First-principles data

a-In–Ga–Zn–O with cation ratio In:Ga:Zn = 2:3:1, 14 non-hydroxyl O atoms (those within 4 Å of the defect) at interstitial H (charge -1; as a hydroxyl; nearest metals Ga at 2.3 Å, Ga at 2.4 Å, In at 2.7 Å, In at 2.8 Å and In at 3.0 Å) | r2SCAN (remark: not checked against measurements; a learned potential made the glass; metals trap two of the electrons, and in HSE06 such forms are almost never as stable as charge +1; includes a lasting rearrangement of the glass; without the cell's charged background, about 0.2 eV higher per unit of positive charge) | mean initial-state chemical shift in O 1s binding energy with respect to the same sites in the defect-free host 0.15 eV
a-In-Zn-O (cation ratio In:Zn = 5:1), 11 non-hydroxyl O atoms (those within 4 Å of the defect) at interstitial H (charge -1; as a hydroxyl; nearest metals Zn at 2.5 Å, Zn at 2.7 Å, In at 2.8 Å, In at 2.8 Å and In at 2.9 Å) | r2SCAN (remark: not checked against measurements; a learned potential made the glass; it may ionize in a larger cell; metals trap two of the electrons, and in HSE06 such forms are almost never as stable as charge +1; without the cell's charged background, about 0.2 eV higher per unit of positive charge) | mean initial-state chemical shift in O 1s binding energy with respect to the same sites in the defect-free host 0.03 eV
a-In–Ga–Zn–O with cation ratio In:Ga:Zn = 1:1:2, 16 O atoms (those within 4 Å of the defect) at an O vacancy holding two H (charge 0; as two H on metals; the missing O was bonded to 2 In and 2 Zn; nearest metals Zn at 1.8 Å, In at 2.2 Å, In at 2.4 Å, Zn at 2.6 Å and Ga at 3.3 Å) | r2SCAN (remark: not checked against measurements; a learned potential made the glass) | mean initial-state chemical shift in O 1s binding energy with respect to the same sites in the defect-free host 0.08 eV
a-In–Ga–Zn–O with cation ratio In:Ga:Zn = 5:1:6, 16 O atoms (those within 4 Å of the defect) at an O vacancy holding two H (charge 0; as two H on metals; the missing O was bonded to 1 In and 2 Zn; nearest metals Zn at 1.9 Å, In at 2.1 Å, Zn at 2.1 Å, Zn at 2.8 Å and Zn at 3.0 Å) | r2SCAN (remark: not checked against measurements; a learned potential made the glass; includes a lasting rearrangement of the glass) | mean initial-state chemical shift in O 1s binding energy with respect to the same sites in the defect-free host 0.02 eV
a-In–Ga–Zn–O with cation ratio In:Ga:Zn = 1:2:1, 12 non-hydroxyl O atoms (those within 4 Å of the defect) at interstitial H (charge -1; as a hydroxyl; nearest metals Ga at 2.5 Å, In at 2.7 Å, In at 3.0 Å, Ga at 3.1 Å and Zn at 3.1 Å) | r2SCAN (remark: not checked against measurements; a learned potential made the glass; it may ionize in a larger cell; metals trap two of the electrons, and in HSE06 such forms are almost never as stable as charge +1; without the cell's charged background, about 0.2 eV higher per unit of positive charge) | mean initial-state chemical shift in O 1s binding energy with respect to the same sites in the defect-free host 0.02 eV
a-Ga-Zn-O (cation ratio Ga:Zn = 5:1), 11 non-hydroxyl O atoms (those within 4 Å of the defect) at interstitial H (charge -1; as a hydroxyl; nearest metals Ga at 2.3 Å, Ga at 2.4 Å, Ga at 2.4 Å, Zn at 2.7 Å and Ga at 3.1 Å) | r2SCAN (remark: not checked against measurements; a learned potential made the glass; metals trap two of the electrons; includes a lasting rearrangement of the glass; without the cell's charged background, about 0.2 eV higher per unit of positive charge) | mean initial-state chemical shift in O 1s binding energy with respect to the same sites in the defect-free host -0.06 eV
a-In–Ga–Zn–O with cation ratio In:Ga:Zn = 1:4:1, 15 non-hydroxyl O atoms (those within 4 Å of the defect) at interstitial H (charge +1; as a hydroxyl; nearest metals Ga at 2.3 Å, Zn at 2.3 Å, Ga at 2.4 Å, Ga at 2.5 Å and In at 2.8 Å) | r2SCAN (remark: not checked against measurements; a learned potential made the glass; without the cell's charged background, about 0.2 eV higher per unit of positive charge) | mean initial-state chemical shift in O 1s binding energy with respect to the same sites in the defect-free host 0.21 eV
a-In-Ga-O (cation ratio In:Ga = 2:1), 11 O atoms (those within 4 Å of the defect) at an O vacancy (charge +2; the missing O was bonded to 2 In and 1 Ga; nearest metals Ga at 2.1 Å, In at 2.3 Å, In at 2.4 Å, In at 3.4 Å and In at 3.6 Å) | r2SCAN (remark: not checked against measurements; a learned potential made the glass; without the cell's charged background, about 0.2 eV higher per unit of positive charge) | mean initial-state chemical shift in O 1s binding energy with respect to the same sites in the defect-free host 0.15 eV
amorphous Ga-Zn oxide (Ga:Zn = 1:5), 12 O atoms (those within 4 Å of the defect) at an O vacancy holding one H (charge +1; as H on metal; the missing O was bonded to 4 Zn; nearest metals Zn at 1.9 Å, Zn at 2.0 Å, Zn at 2.0 Å, Zn at 2.4 Å and Zn at 3.1 Å) | r2SCAN (remark: not checked against measurements; a learned potential made the glass; without the cell's charged background, about 0.2 eV higher per unit of positive charge) | mean initial-state chemical shift in O 1s binding energy with respect to the same sites in the defect-free host -0.02 eV
a-In-Zn-O (cation ratio In:Zn = 2:1), 12 O atoms (those within 4 Å of the defect) at interstitial H (charge -1; as H on metal; nearest metals Zn at 1.8 Å, In at 1.9 Å, Zn at 2.3 Å, Zn at 2.9 Å and In at 3.5 Å) | r2SCAN (remark: not checked against measurements; a learned potential made the glass; usually not the lowest form at this charge; without the cell's charged background, about 0.2 eV higher per unit of positive charge) | mean initial-state chemical shift in O 1s binding energy with respect to the same sites in the defect-free host -0.06 eV
a-In–Ga–Zn–O with cation ratio In:Ga:Zn = 4:1:1, 12 O atoms (those within 4 Å of the defect) at an O vacancy (charge +2; the missing O was bonded to 2 In and 1 Zn; nearest metals Zn at 1.9 Å, In at 1.9 Å, In at 2.3 Å, In at 3.1 Å and In at 3.2 Å) | r2SCAN (remark: not checked against measurements; a learned potential made the glass; without the cell's charged background, about 0.2 eV higher per unit of positive charge) | mean initial-state chemical shift in O 1s binding energy with respect to the same sites in the defect-free host 0.06 eV